First-principles data

gaseous BMe2(NEtMe) (name: (ethylmethylamino)dimethylborane) was studied in binary-encounter-Bethe (BEB) theory on G0W0 levels//ωB97X-D3(BJ) (remark: not checked against measurements), where its total electron-impact ionization cross section at 70 eV equals 19.8 Å², its total electron-impact ionization cross section at 100 eV equals 19.2 Å², its total electron-impact ionization cross section at 200 eV equals 15.1 Å², its total electron-impact ionization cross section at 500 eV equals 8.78 Å² and its total electron-impact ionization cross section at 1000 eV equals 5.30 Å².

Within binary-encounter-Bethe (BEB) theory on G0W0 levels//ωB97X-D3(BJ), gaseous SiMe2(NCO) (name: (isocyanato)dimethylsilicon) (remark: not checked against measurements) is found to have a total electron-impact ionization cross section at 70 eV of 14.2 Å², a total electron-impact ionization cross section at 100 eV of 13.9 Å², a total electron-impact ionization cross section at 200 eV of 11.1 Å², a total electron-impact ionization cross section at 500 eV of 6.52 Å² and a total electron-impact ionization cross section at 1000 eV of 3.96 Å².

Within binary-encounter-Bethe (BEB) theory on G0W0 levels//ωB97X-D3(BJ), gaseous CFBr2 (name: dibromofluoromethyl radical) (remark: not checked against measurements) is found to have a total electron-impact ionization cross section at 70 eV of 10.8 Å², a total electron-impact ionization cross section at 100 eV of 10.5 Å², a total electron-impact ionization cross section at 200 eV of 8.28 Å², a total electron-impact ionization cross section at 500 eV of 4.86 Å² and a total electron-impact ionization cross section at 1000 eV of 2.94 Å².

Within binary-encounter-Bethe (BEB) theory on G0W0 levels//ωB97X-D3(BJ), gaseous NiCp(OH) (name: (cyclopentadienyl)(hydroxo)nickel) (remark: not checked against measurements) is found to have a total electron-impact ionization cross section at 70 eV of 16.7 Å², a total electron-impact ionization cross section at 100 eV of 16.8 Å², a total electron-impact ionization cross section at 200 eV of 14.3 Å², a total electron-impact ionization cross section at 500 eV of 9.06 Å² and a total electron-impact ionization cross section at 1000 eV of 5.69 Å².

gaseous TiEt4 (name: tetraethyltitanium) was studied in binary-encounter-Bethe (BEB) theory on Hartree-Fock orbitals with an ωB97M-V threshold (remark: not checked against measurements), where its total electron-impact ionization cross section at 70 eV equals 27.2 Å², its total electron-impact ionization cross section at 100 eV equals 26.3 Å², its total electron-impact ionization cross section at 200 eV equals 20.7 Å², its total electron-impact ionization cross section at 500 eV equals 12.1 Å² and its total electron-impact ionization cross section at 1000 eV equals 7.31 Å².

Within binary-encounter-Bethe (BEB) theory on G0W0 levels//ωB97X-D3(BJ), gaseous AlFBr (name: bromofluoroaluminium) (remark: not checked against measurements) is found to have a total electron-impact ionization cross section at 70 eV of 8.11 Å², a total electron-impact ionization cross section at 100 eV of 7.74 Å², a total electron-impact ionization cross section at 200 eV of 6.02 Å², a total electron-impact ionization cross section at 500 eV of 3.51 Å² and a total electron-impact ionization cross section at 1000 eV of 2.12 Å².

Within binary-encounter-Bethe (BEB) theory on G0W0 levels//ωB97X-D3(BJ), gaseous PbO (name: lead monoxide) (remark: not checked against measurements; too low, as an outer core shell is left out) is found to have a total electron-impact ionization cross section at 70 eV of 6.39 Å², a total electron-impact ionization cross section at 100 eV of 6.09 Å², a total electron-impact ionization cross section at 200 eV of 4.73 Å², a total electron-impact ionization cross section at 500 eV of 2.74 Å² and a total electron-impact ionization cross section at 1000 eV of 1.65 Å².

gaseous AlH(SH) (name: hydrido(sulfanyl)aluminium) was studied in binary-encounter-Bethe (BEB) theory on G0W0 levels//ωB97X-D3(BJ) (remark: not checked against measurements), where its total electron-impact ionization cross section at 70 eV equals 8.30 Å², its total electron-impact ionization cross section at 100 eV equals 7.54 Å², its total electron-impact ionization cross section at 200 eV equals 5.43 Å², its total electron-impact ionization cross section at 500 eV equals 2.95 Å² and its total electron-impact ionization cross section at 1000 eV equals 1.73 Å².

gaseous InH3(NMe3) (name: trihydrido(trimethylamine)indium) was studied in binary-encounter-Bethe (BEB) theory on G0W0 levels//ωB97X-D3(BJ) (remark: not checked against measurements), where its total electron-impact ionization cross section at 70 eV equals 17.0 Å², its total electron-impact ionization cross section at 100 eV equals 16.5 Å², its total electron-impact ionization cross section at 200 eV equals 13.3 Å², its total electron-impact ionization cross section at 500 eV equals 7.91 Å² and its total electron-impact ionization cross section at 1000 eV equals 4.84 Å².

gaseous TiCl3 (name: titanium trichloride) was studied in binary-encounter-Bethe (BEB) theory on G0W0 levels//ωB97X-D3(BJ) (remark: not checked against measurements), where its total electron-impact ionization cross section at 70 eV equals 13.5 Å², its total electron-impact ionization cross section at 100 eV equals 13.0 Å², its total electron-impact ionization cross section at 200 eV equals 10.2 Å², its total electron-impact ionization cross section at 500 eV equals 5.90 Å² and its total electron-impact ionization cross section at 1000 eV equals 3.56 Å².

gaseous Se(vinyl) (name: vinylselenium) was studied in binary-encounter-Bethe (BEB) theory on G0W0 levels//ωB97X-D3(BJ) (remark: not checked against measurements), where its total electron-impact ionization cross section at 70 eV equals 9.71 Å², its total electron-impact ionization cross section at 100 eV equals 9.12 Å², its total electron-impact ionization cross section at 200 eV equals 6.89 Å², its total electron-impact ionization cross section at 500 eV equals 3.89 Å² and its total electron-impact ionization cross section at 1000 eV equals 2.32 Å².

Within binary-encounter-Bethe (BEB) theory on G0W0 levels//ωB97X-D3(BJ), gaseous CoBr(CO)3 (name: bromotricarbonylcobalt) (remark: not checked against measurements; a ground state's spin is unsure) is found to have a total electron-impact ionization cross section at 70 eV of 15.9 Å², a total electron-impact ionization cross section at 100 eV of 16.2 Å², a total electron-impact ionization cross section at 200 eV of 14.0 Å², a total electron-impact ionization cross section at 500 eV of 8.94 Å² and a total electron-impact ionization cross section at 1000 eV of 5.62 Å².